Computed values

Compound, Symmetry, Method, Result
orthorhombic Ti3Ru4Al, "Pmmm, #47", HSE06, DOS near E_F (about ±0.2 eV) 0.287 states/eV per atom
cubic CdY2Ag, "Fm-3m, #225", PBEsol, calculated bandgap 0.00 eV